formula  space group  functional  calculated direct band gap [eV]
Y$_{4}$GaInN$_{6}$  C2/m, no. 12  GGA-PBEsol  1.427